Calculated properties

Ca4FeO5 (No. 12) by PBEsol+U, of the electrons alone, at long wavelengths => n 2.044, birefringence 0.019
willemite-type Zn2GeO4, wavelength: 266, thickness: 1200, diameter: 40, bias: 3, gap: HSE06, bands: semilocal by AMSET (on r2SCAN's bands) => electron drift mobility in the photodiode 77.0 cm² V⁻¹ s⁻¹, μp in the photodiode 1.5 cm² V⁻¹ s⁻¹
Sr2GeB2O7 (No. 113) by DFT (r2SCAN) => atomic volume 11.6 Å^3/atom
sulvanite-type Cu3NbTe4 (No. 215) by hybrid DFT (HSE06) => computed Eg (direct) 2.08 eV, computed band gap including spin-orbit coupling 1.53 eV, crystal density 6.04 g/cc, energy relative to the most stable decomposition products -90 meV atom⁻¹
NiCrO2 (No. 11), double counting: fixed, bands: r2scan, kelvin: 600 by r2SCAN+DMFT at 600 K with a fixed double counting, paramagnetic, with an assumed rate for phonons => DMFT resistivity in the paramagnetic state at 600 K 504 μΩ cm, Seebeck coefficient S of the paramagnetic phase at T = 600 K from DMFT 49 μV K⁻¹
Nb5Be2Si (No. 140) by DFT (PBEsol) => shear modulus G 93 GPa, tensile modulus 239 GPa
Ni5Si3 (C2/c) by DFT (r2SCAN) => atomic volume 11.2 Å^3/atom
Nb4MoSi2P (I4/mcm) by DFT (r2SCAN) => compression modulus 217 GPa
MoBe2C2 (No. 164) by r2SCAN+rVV10 => total magnetic moment per atom 0.00 Bohr magnetons per atom
BaO3 (No. 41) by DFT (r2SCAN) => compression modulus 54 GPa
Ba4LaO5 (No. 79) by DFT (r2SCAN) => λ⟨ω²⟩ (r2SCAN, with any SOC correction) 199 meV², logarithmic average phonon frequency ω_log in r2SCAN, including any spin-orbit correction 19.4 meV
cubic La2O3 (No. 206) by DFT (r2SCAN) => computed energy gap 3.88 eV [expt.: La2O3 (C-form, Ia-3): optical gap = 5.6 eV (film, onset of strong absorption, UV absorption edge)]
In2Se2S (No. 169) by a fit to the RPA's screening (on r2SCAN's bands) => inverse range of the dielectric screening 1.18 Å⁻¹
Zr7I6Br8 (No. 146), temperature: 900, bands: hse06, doping: 19 by Boltzmann transport at a constant relaxation time (r2SCAN's bands fitted to HSE06's, with spin-orbit coupling) => Seebeck coefficient at 900 K and a hole concentration of 10¹⁹ cm⁻³ in the constant relaxation time approximation 443 μV K⁻¹, hole conductivity effective mass at 900 K and a carrier concentration of 10¹⁹ cm⁻³ 0.70 mₑ, Nv*K* for 10¹⁹ holes/cm³ at T = 900 K 1.9, peak thermoelectric power factor (PF) for holes at 900 K with a constant relaxation time of 10 fs 29.2 μW/(cm K²), (S²σ)_max for hole doping along the highest-PF axis (CRTA, τ = 10 fs, T = 900 K) 42.8 μW/(cm K²), p-type power factor anisotropy at 900 K (best-axis peak over worst-axis value at the same doping) 16.4
CaNb2CN2 (P63/mmc), spin-orbit: if heavy by anisotropic Eliashberg theory in r2SCAN => anisotropic Eliashberg Tc with the r2SCAN functional (incl. SOC correction, if any) 7.7 K
LuTiTaO6 (No. 33) by hybrid DFT (HSE06) => computed Eg (direct) 4.95 eV, crystal density 8.07 g/cc, energy relative to the most stable decomposition products 2 meV atom⁻¹
Zr4SiP3 (No. 187) by DFT (PBEsol) => shear modulus G 67 GPa, tensile modulus 174 GPa
BaLaSbSe (No. 160) by hybrid DFT (HSE06) => atomic volume 36.0 Å^3/atom
LaZnSnAs (No. 139) by r2SCAN+rVV10 => atomic volume 23.7 Å^3/atom
OsW2Te4 (P-1) by DFT (r2SCAN) => ΔEf -0.15 eV/atom
Fe5O8 (No. 9) by r2SCAN+U => shear modulus G 61 GPa, tensile modulus 164 GPa
CuAu-type CuInS2 by hybrid DFT (HSE06) => computed Eg (direct) 1.20 eV, crystal density 4.68 g/cc, energy relative to the most stable decomposition products -80 meV atom⁻¹ [expt.: CuInS2 (chalcopyrite, I-42d): band gap = 1.5 eV (298 K), density = 4.75 g/cm³]
Li2MoSiN4 (I-4), (110) surface by DFT (r2SCAN) => surface formation energy 1.49 J m-2
ScWOF5 (No. 87) by r2SCAN+U => computed energy gap 1.78 eV